{"compound": "AgAlMn2Te4", "space_group": "P-4m2", "method": "r²SCAN+rVV10", "volume per atom [A^3/atom]": 28.5}
{"compound": "PtSe4W", "space_group": "Cm", "method": "r²SCAN+rVV10", "volume per atom [A^3/atom]": 21.9}
{"compound": "AsBrO4Te", "space_group": "P21", "method": "r²SCAN+rVV10", "magnetic moment [μ_B/atom]": 0.00}
{"compound": "AlC28Li2S8V3", "space_group": "R-3", "system": "(0001) surface", "method": "r2SCAN", "E_vac − EF [eV]": 3.76}